Calculated properties

At the PET-OMat-S (machine-learned potential) level, ZrSi5C3Ge3 in P3m1, trigonal (remark: without LO-TO splitting) shows an ω_max(Γ) of 748 cm⁻¹.
According to GGA-PBE, MgAg2SiS4 in Pmn21 (remark: without LO-TO splitting) has an ω_max(Γ) of 506 cm⁻¹.